Computed values

the reaction of SiF3(AsH2) with H2O2 in water to give SiF3(OAsH2) and H2O (undissociated molecules at 1 mol/L in pure water, no explicit solvent) was studied in ωB97M-V/SMD//B3LYP-D4 (remark: checked against only a few measurements), where its reaction free energy at 25 °C equals -390.3 kJ mol⁻¹ and its electronic energy of reaction equals -406.4 kJ mol⁻¹. the aqueous reaction H2O + Cd(OH)(SH)(H2O)2 → H2S + Cd(OH)2(H2O)2 (undissociated molecules at 1 mol/L in pure water, no explicit solvent) was studied in ωB97M-V/C-PCM//B3LYP-D4 (remark: checked against only a few measurements), where its reaction free energy at 25 °C equals 73.2 kJ mol⁻¹. the aqueous reaction H3PO4 + Ti(OH)3(OTiF2(OH)) → TiF2(OH)(OP(O)(OH)2) + Ti(OH)4 (undissociated molecules at 1 mol/L in pure water, no explicit solvent) was studied in ωB97M-V/SMD//B3LYP-D4 (remark: checked against only a few measurements), where its reaction free energy at 25 °C equals 12.4 kJ mol⁻¹ and its electronic energy of reaction equals 26.4 kJ mol⁻¹. the reaction of SiH2F(SiH3) with H2O in water to give SiHF(OH)(SiH3) and H2 (undissociated molecules at 1 mol/L in pure water, no explicit solvent) was studied in ωB97M-V/SMD//B3LYP-D4 (remark: checked against only a few measurements), where its reaction free energy at 25 °C equals -80.9 kJ mol⁻¹ and its electronic energy of reaction equals -69.5 kJ mol⁻¹. the aqueous reaction Br2 + Si2H6 → SiH3Br + SiH3Br (undissociated molecules at 1 mol/L in pure water, no explicit solvent) was studied in ωB97M-V/C-PCM//B3LYP-D4 (remark: checked against only a few measurements), where its reaction free energy at 25 °C equals -274.5 kJ mol⁻¹. the aqueous reaction S(O)2(OH)(OOH) + Si2H6 → H2SO4 + SiH2(OH)(SiH3) (undissociated molecules at 1 mol/L in pure water, no explicit solvent) was studied in PBE0-D3(BJ)/SMD//B3LYP-D4 (remark: checked against only a few measurements), where its reaction free energy at 25 °C equals -421.3 kJ mol⁻¹. the reaction of Si(OH)2(CH3)(OSiH3) with S(O)2(OH)(OOH) in water to give Si(OH)2(OCH3)(OSiH3) and H2SO4 (undissociated molecules at 1 mol/L in pure water, no explicit solvent) was studied in DLPNO-CCSD(T)/CBS//B3LYP-D4 plus ωB97M-V/SMD solvation (remark: checked against only a few measurements), where its reaction free energy at 25 °C equals -356.4 kJ mol⁻¹. the reaction of HBr with Al(OH)2(PH2)(H2O) in water to give PH3 and AlBr(OH)2(H2O) (undissociated molecules at 1 mol/L in pure water, no explicit solvent) was studied in LC-ωPBE-D3(BJ)/SMD//B3LYP-D4 (remark: checked against only a few measurements), where its reaction free energy at 25 °C equals -125.3 kJ mol⁻¹. Within LC-ωPBE-D3(BJ)/SMD//B3LYP-D4, the reaction of HF with GeF2(OH)(OSiH3) in water to give SiH3(OH) and GeF3(OH) (undissociated molecules at 1 mol/L in pure water, no explicit solvent) (remark: checked against only a few measurements; the continuum hydrates HF too weakly) is found to have a reaction free energy at 25 °C of -8.7 kJ mol⁻¹. the aqueous-phase reaction between HF and Si(OH)3(SiH(SiH3)2) producing SiF(OH)3 and SiH2(SiH3)2 (undissociated molecules at 1 mol/L in pure water, no explicit solvent) was studied in r²SCAN-D4/SMD//B3LYP-D4 (remark: checked against only a few measurements; the continuum hydrates HF too weakly), where its reaction free energy at 25 °C equals -151.4 kJ mol⁻¹. the aqueous reaction H3PO4 + C6H10O3Si2 (SMILES O[Si](O)(O[SiH3])c1ccccc1) → C6H9O6PSi (SMILES O=P(O)(O)O[Si](O)(O)c1ccccc1) + SiH3(OH) (undissociated molecules at 1 mol/L in pure water, no explicit solvent) was studied in DLPNO-CCSD(T)/CBS//B3LYP-D4 plus ωB97M-V/SMD solvation (remark: checked against only a few measurements), where its reaction free energy at 25 °C equals 10.1 kJ mol⁻¹. the aqueous reaction HF + Zr(OH)3(OZrF2(OH)) → ZrF3(OH) + Zr(OH)4 (undissociated molecules at 1 mol/L in pure water, no explicit solvent) was studied in ωB97M-V/C-PCM//B3LYP-D4 (remark: checked against only a few measurements), where its reaction free energy at 25 °C equals -42.5 kJ mol⁻¹. the aqueous reaction H2O + Si(OH)3(OSc(OH)2(H2O)) → Si(OH)4 + Sc(OH)3(H2O) (undissociated molecules at 1 mol/L in pure water, no explicit solvent) was studied in ωB97M-V/C-PCM//B3LYP-D4 (remark: checked against only a few measurements), where its reaction free energy at 25 °C equals 23.1 kJ mol⁻¹. the aqueous reaction CH3C(O)OOH + H16Ge10O2 (SMILES [OH][Ge]1([OH])[GeH]2[GeH2][GeH]3[GeH2][GeH]([GeH2]2)[GeH2][GeH]1[GeH2]3) → CH3COOH + H16Ge10O3 (SMILES [OH][Ge]1([OH])[O][GeH]2[GeH2][GeH]3[GeH2][GeH]([GeH2]2)[GeH2][GeH]1[GeH2]3) (undissociated molecules at 1 mol/L in pure water, no explicit solvent) was studied in ωB97M-V/SMD//B3LYP-D4 (remark: checked against only a few measurements), where its reaction free energy at 25 °C equals -364.3 kJ mol⁻¹ and its electronic energy of reaction equals -372.1 kJ mol⁻¹. the reaction of Si(OH)2(CH3)(OSiH3) with H2O2 in water to give Si(OH)2(OCH3)(OSiH3) and H2O (undissociated molecules at 1 mol/L in pure water, no explicit solvent) was studied in PBE0-D3(BJ)/SMD//B3LYP-D4 (remark: checked against only a few measurements), where its reaction free energy at 25 °C equals -320.6 kJ mol⁻¹. Within ωB97M-V/SMD//B3LYP-D4, the reaction of NH2OH with Si2H6 in water to give SiH2(ONH2)(SiH3) and H2 (undissociated molecules at 1 mol/L in pure water, no explicit solvent) (remark: checked against only a few measurements) is found to have a reaction free energy at 25 °C of -39.8 kJ mol⁻¹ and an electronic energy of reaction of -39.0 kJ mol⁻¹. Si(OH)(CH3)(OSiH3)2 + H3PO4 → CH4 + Si(OH)(OSiH3)2(OP(O)(OH)2) in aqueous solution (undissociated molecules at 1 mol/L in pure water, no explicit solvent) was studied in ωB97M-V/C-PCM//B3LYP-D4 (remark: checked against only a few measurements), where its reaction free energy at 25 °C equals -96.9 kJ mol⁻¹. Within r²SCAN-D4/SMD//B3LYP-D4, the aqueous-phase reaction between H2O2 and ZrF3(OSi(OH)3) producing ZrF3(OOH) and Si(OH)4 (undissociated molecules at 1 mol/L in pure water, no explicit solvent) (remark: checked against only a few measurements) is found to have a reaction free energy at 25 °C of -6.3 kJ mol⁻¹. the formation of ScCl2(OOH)(H2O) and Sc(OH)2(NH2)(H2O) from H2O2 and Sc(OH)2(NHScCl2(H2O))(H2O) in aqueous solution (undissociated molecules at 1 mol/L in pure water, no explicit solvent) was studied in ωB97M-V/SMD//B3LYP-D4 (remark: checked against only a few measurements), where its reaction free energy at 25 °C equals -59.8 kJ mol⁻¹ and its electronic energy of reaction equals -51.6 kJ mol⁻¹. Within ωB97M-V/C-PCM//B3LYP-D4, the aqueous reaction HF + Si(NH2)3(NHSiF3) → SiF4 + Si(NH2)4 (undissociated molecules at 1 mol/L in pure water, no explicit solvent) (remark: checked against only a few measurements) is found to have a reaction free energy at 25 °C of -34.6 kJ mol⁻¹. Within LC-ωPBE-D3(BJ)/SMD//B3LYP-D4, the formation of Ga(OH)2(NH2)(H2O) and GaF2(OH)(H2O) from H2O and Ga(OH)2(NHGaF2(H2O))(H2O) in aqueous solution (undissociated molecules at 1 mol/L in pure water, no explicit solvent) (remark: checked against only a few measurements) is found to have a reaction free energy at 25 °C of 0.4 kJ mol⁻¹. Within LC-ωPBE-D3(BJ)/SMD//B3LYP-D4, the aqueous reaction NH2OH + H16Si10 (SMILES [SiH2]1[SiH]2[SiH2][SiH]3[SiH2][SiH]1[SiH2][SiH]([SiH2]2)[SiH2]3) → H19NOSi10 (SMILES NO[SiH]1[SiH2][SiH]2[SiH2][SiH]([SiH3])[SiH2][SiH]([SiH2]1)[SiH2]2) (undissociated molecules at 1 mol/L in pure water, no explicit solvent) (remark: checked against only a few measurements) is found to have a reaction free energy at 25 °C of 1.5 kJ mol⁻¹. the aqueous reaction H2O2 + SnF3(OSi(OH)3) → SnF3(OOH) + Si(OH)4 (undissociated molecules at 1 mol/L in pure water, no explicit solvent) was studied in DLPNO-CCSD(T)/CBS//B3LYP-D4 plus ωB97M-V/SMD solvation (remark: checked against only a few measurements), where its reaction free energy at 25 °C equals 23.9 kJ mol⁻¹. the reaction of SiHF2(SiH3) with S(O)2(OH)(OOH) in water to give H2SO4 and SiF2(OH)(SiH3) (undissociated molecules at 1 mol/L in pure water, no explicit solvent) was studied in ωB97M-V/C-PCM//B3LYP-D4 (remark: checked against only a few measurements), where its reaction free energy at 25 °C equals -474.1 kJ mol⁻¹.